DFT results

formula; space group; method; density of states within about 0.4 eV of the Fermi level [states/eV per atom]
NbMoW4CN5; Pm; optB88-vdW; 0.440